DFT results

SiC [F-43m], in compression along [111], other stresses relaxed by r2SCAN → Si-C bond length (most elongated or least shortened bond) under a compressive strain of 0% 1.886 Å, Si-C bond length (most elongated or least shortened bond) under a compressive strain of 0.8% 1.884 Å, Si-C bond length (most elongated or least shortened bond) under a compressive strain of 2% 1.881 Å, Si-C bond length (most elongated or least shortened bond) under a compressive strain of 4% 1.876 Å, Si-C bond length (most elongated or least shortened bond) under a compressive strain of 6% 1.872 Å, Si-C bond length (most elongated or least shortened bond) under a compressive strain of 8% 1.868 Å